Simulation summary

At the r²SCAN level, Ni2CuAl4 (R-3m, #166) shows a volume per atom of 14.8 Å3/atom. According to GGA-PBEsol, GdInS2 (R-3m, #166) has a total magnetic moment per atom of 1.75 μ_B/atom. At the PBEsol+SOC level, IrNi3Co6Al2 (P3m1, #156) shows a D(E) averaged from about 0.4 eV below to about 0.4 eV above E_F of 1.262 states/eV per atom, a largest atomic spin magnetic moment of 1.635 Bohr magnetons and a maximum absolute local orbital moment of 0.099 Bohr magnetons. According to MACE-MPA-0 (machine-learned potential), Co6PtNi5 (Immm) has a softest optical mode frequency at q = 0 (negative if unstable) of 115.9 1/cm.